Formula & Symmetry & Case & Theory & Remark & Result \\
\hline
TiN & Fm-3m & nickel on the titanium sublattice at the γ$_{us}$ configuration for (110) slip by 1/2[1-10] & r2SCAN & - & Bader charge on Ni at the site closest to the fault plane 0.75 e; d$_{NN}$(Ni), site closest to fault plane 1.979 angstrom; Bader charge on Ni in the bulk-like region far from the fault 1.08 e; distance between Ni and its closest neighboring atom, far from the fault 2.119 angstrom; V$_{rel}$ (far from the fault) -0.6 Å^3 \\
the reaction SiCl2F2* → SiCl2F* + F* on Ni/Si-terminated NiSi(111) & - & - & rev-vdW-DF2 & this method missed its lab check; the saddle is mainly another motion than the bond's breaking & energy barrier for the surface reaction from the adsorbed initial state 0.72 eV; E$_{TS}$ − E(gas-phase reactant) 0.39 eV \\
Mo(110) (clean surface) & - & reaction [C4H7O]* + MoCl5 → Cl* + [C4H7O]MoCl4* at a full inhibitor layer of butanal (bound by butanal → C4H7O* + ½ H2; 5.9 per nm²), 1.54 nm² surface unit cell & rev-vdW-DF2//r²SCAN+rVV10 & not checked against measurements & reaction energy before product desorption, relative to the separated reactants 0.44 eV \\
reaction W((CH3)3CN)2(N(CH3)2)2* → W((CH3)3CN)(N(CH3)2)2* + (CH3)3CN* on Si-terminated tetragonal WSi2(112) & - & - & rev-vdW-DF2 & this method puts whole depositions too far uphill & Δ$_r$E for separately adsorbed species -1.53 eV \\
rutile TiO2 with 2 Ga for Ti and 1 O vacancy in 8 formula units & - & lowest arrangement found, (110) film at +2% biaxial strain, space group P1 & PBEsol & not checked against measurements; for one orientation of the dopants & strain energy relative to the unstrained cell 27.5 meV per formula unit; average in-plane stress σ$_{avg}$ (> 0 for tension) 6.6 GPa \\
gas-phase formation of TiBr$_3$Cl and HBr from TiBr$_4$ and HCl by protonolysis & - & - & ωB97X-D3(BJ) & - & entropy of activation at 298 K with respect to the free reactants (singlet channel, 1 bar standard state) -122.2 J/(mol K); ΔZPE‡ (singlet, relative to separated reactants) -4.0 kJ/mol \\
PF$_2$O(ads) on Pt(111) & - & - & rev-vdW-DF2 & - & Bader charge on the adsorbate (net) -0.09 e; work function change upon adsorption at one adsorbate per 1.29 nm² 0.13 eV; highest harmonic vibrational frequency of the adsorbate 1016 cm-1 \\
a Si vacancy near the interface of SiO2 on the polar faces of 4H-SiC & - & 3.2 Å into the 4H-SiC from interface 1, the Si face, (0001), of 4H-SiC against SiO2, at a site bonded to 4 C & HSE06 & one site in one model & integrated spin density in charge state -3 1 μB; shortest C-C distance across the vacancy in charge state -3 3.36 angstrom; Hirshfeld spin population of the most spin-polarized atom, C, charge state -3 0.54 μB \\
W(110) (clean surface) & - & reaction Hf(OiPr)4 → C12H27HfO4* + H* (by C-H scission; Hf(OiPr)4 = tetraisopropoxohafnium) at a full inhibitor layer of acetylacetone (enol) (bound by Hacac → C5H7O2* + ½ H2; 2.7 per nm²), 10 Pa gas pressure, 1.48 nm² cell & transition-state theory on optB88-vdW//r²SCAN+rVV10 & not checked against measurements; assumes that the H is carried off; with estimated vibrations & log₁₀ of the net reaction rate per surface site (s⁻¹) at 150 °C, side reactions ignored -19.5; log₁₀ of the net reaction rate per surface site (s⁻¹) at 250 °C, side reactions ignored -17.0; log₁₀ of the net reaction rate per surface site (s⁻¹) at 350 °C, side reactions ignored -15.3 \\
C2H6 adsorbed on Si(100)-(2×1), with one Cl on each dimer atom & - & coverage 0.85 per nm², intact & rev-vdW-DF2//r²SCAN+rVV10 & not checked against measurements & adsorption energy, defined as E(adsorbate/surface) − E(surface) − E(free adsorbate) -0.15 eV \\
electron-induced loss of a singly charged fluorine cation from gas-phase C$_2$F$_5$Cl leaving neutral CF$_3$CFCl and 2 free electrons & - & parent molecule: chloropentafluoroethane & PBE0-D3(BJ)//ωB97X-D3(BJ) & - & reaction threshold energy from thermochemistry at 0 K 22.21 eV \\
cubic Y2O3 & Ia-3 & vacancy of Y, charge -2, spin 1/2, on the Y site with 6 O at a mean 2.28 Å, about C1 symmetry, nucleus: Y with 6 O at 2.24 to 2.30 Å, 4.37 Å from the atom with the most spin & HSE06 & this charge is never the stable one; the isotropic part lacks core polarization & smallest-magnitude principal value of the ⁸⁹Y hyperfine tensor -0.87 MHz; intermediate-magnitude principal value of the ⁸⁹Y hyperfine tensor -0.90 MHz; ⁸⁹Y hyperfine A-tensor eigenvalue of largest magnitude -1.68 MHz \\
initially bare amorphous InGaZnO$_4$ surface at an adsorbed HF coverage of 12.0 nm⁻² & - & surface unit cell of 1.16 nm² & r²SCAN+rVV10 & a rebuilt layer, which a real surface needn't reach; one patch of a glass that a learned potential made & ⟨q$_{Bader}$⟩ before modification, surface In sites taking up 3 added F 1.88 e; final-state mean Bader charge of surface indium bonded to 3 added F 2.10 e; initial mean bond distance to back-bonded O neighbours, intact bonds, for surface In that takes up 3 added F 2.086 angstrom; final mean length of surviving In–O back bonds at surface In coordinated by 3 added F 2.122 angstrom \\
rocksalt MgO & - & point defect H$_{i}$ & r²SCAN with HSE06 band edges & - & E$_{ZPL}$ (hole capture, initial charge -1) 4.35 eV; reorganization energy for hole capture by the q = -1 defect 1.91 eV; average phonon energy for hole capture in charge state -1 66 meV; HR factor S, lower limit (h⁺ capture, charge state -1) 29.0; classical NMP hole-capture barrier (initial charge state -1) 0.78 eV; photoluminescence linewidth at 300 K for recombination of a valence-band hole with the defect in charge state -1 0.90 eV \\
Al$_2$O$_3$ film on the In-terminated InAs(001) substrate & - & In atom (bonded to 1 H at 1.80 Å, 2 O at 2.23 to 2.39 Å and 2 As at 2.59 to 2.63 Å; 1.0 Å into the InAs from the interface) in a stack & r²SCAN ΔSCF on HSE06 geometries & atoms' shifts narrowly missed their lab check; one small model of the interface & In 3d XPS peak shift toward higher binding energy from the average position inside the InAs -0.16 eV \\
zincblende Ge$_{0.5}$Si$_{0.5}$ & F-43m & point defect Fe$_{i}$, neutral defect with 2 unpaired electrons, host modeled as ordered & PBEsol & from a small supercell, whose images affect the defect strongly & isotropic on-site force constant of Fe 4.5 eV/Å² \\
substitutional N on the O site at the 180° domain wall lying in the (100) plane of tetragonal BaTiO$_3$ & - & a, b lattice-matched to SrTiO$_3$, defect charge -1 e, position (0.5, 0.5, 0) in fractions of the non-polar parent unit cell, 1 defect/65 Å² of domain wall, wall constrained to stay flat while moving & HSE06 on r²SCAN+rVV10 geometries & not checked against measurements; uncorrected for its images' field, which can attract the wall; may not be converged with the cell's length & activation energy for the domain wall to step through the defect (easier direction) 0.396 eV; E$_b$ (wall step through the defect, harder direction) 0.397 eV; overall energy barrier for the domain wall to pass the defect, easier direction 0.420 eV; largest overall uphill energy for the domain wall to get past the defect, harder of the two directions 0.421 eV \\
cubic GaAs & - & B$_{Ga}$–H$_{i}$ pair, charge -1, atom: As with 1 B at 2.13 Å and 3 Ga at 2.45 to 2.48 Å, 2.1 Å from the defect & HSE06 ΔSCF on r²SCAN geometries & such values missed their lab check; one k-point can split like atoms by about 0.3 eV & As 3d core-level shift (CLS) referenced to the ideal bulk crystal -0.15 eV \\
Ru(0001) (clean surface) & - & reaction RuCpEt(CO)2 → C9H9O2Ru* + H* (by C-H scission; RuCpEt(CO)2 = dicarbonyl(cyclopentadienyl)(ethyl)ruthenium) at a full inhibitor layer of (dimethylamino)trimethylsilane (bound by SiMe3(NMe2) → SiC5H14N* + ½ H2; 1.9 per nm²), 10 Pa gas pressure, 1.57 nm² cell & transition-state theory on rev-vdW-DF2//r²SCAN+rVV10 & not checked against measurements; an unconfirmed saddle; assumes that the H is carried off; the inhibitors move aside, over an unknown barrier; with estimated vibrations & log₁₀ of the net reaction rate per surface site (s⁻¹) at 150 °C, side reactions ignored -8.0; log₁₀ of the net reaction rate per surface site (s⁻¹) at 250 °C, side reactions ignored -7.1; log₁₀ of the net reaction rate per surface site (s⁻¹) at 350 °C, side reactions ignored -6.4 \\
the gas-phase reaction RhCp(cod) → Rh(cod) + Cp & - & cod: 1,5-cyclooctadiene & ωB97M(2)//PBE0-D3(BJ) & not checked against measurements; far from the other functionals & bond dissociation enthalpy (BDE) at 298 K 436.0 kJ/mol \\
clean Al(100) surface after uptake of 0.8 O atoms/nm² & - & surface unit cell of 1.27 nm² & rev-vdW-DF2//r²SCAN+rVV10 & a rebuilt layer, which a real surface needn't reach; r2SCAN+rVV10 missed its lab check on level shifts & vacuum level relative to the Fermi level 4.33 eV; Δφ vs. the unmodified surface -0.11 eV \\
4H-SiC & P63mc & As on Si's site next to a vacancy of Si, 4H polytype, charge -1, spin 1, on the quasi-cubic site of Si and the quasi-cubic site of Si, about C1 symmetry, nucleus: As with 4 C at 1.82 to 1.95 Å, part of the defect, 4.88 Å from the atom with the most spin & HSE06 & the isotropic part lacks core polarization; in a test radical the isotropic part was over 25% off the all-electron value & A$_{iso}$(⁷⁵As) -1.06 MHz; axial hyperfine interaction parameter b for ⁷⁵As (where A∥ = a + 2b) 0.29 MHz \\
single Cr atom on freestanding graphene with a four-atom vacancy (one C atom and its three neighbours missing) & - & - & r²SCAN+rVV10 & not checked against measurements; the atom falls into the opening, which then holds it; leaving the opening costs more & permeation barrier across the sheet, referenced to the landing site 0.00 eV \\
an adlayer of atomic N on Si-terminated PtSi(011) (axes b < a < c) & - & 1.58 nm² cell & optB88-vdW//rev-vdW-DF2 & not checked against measurements; the surface itself rearranges; at best metastable in rev-vdW-DF2; may be far too high, as forms that rebuild the surface were set aside & E$_f$ per adsorbate at 5.7 nm⁻² (average, referenced to N$_2$(g)) 0.34 eV; E$_f$ per adsorbate at 8.2 nm⁻² (average, referenced to N$_2$(g)) 0.33 eV \\